{"compound": "Ga₄AuAgPt₂", "space_group": "No. 6", "method": "r2SCAN", "average bond length from Au to its 10 closest atoms [Å]": 2.823, "average bond length from Ag to its 10 closest atoms [Å]": 2.825}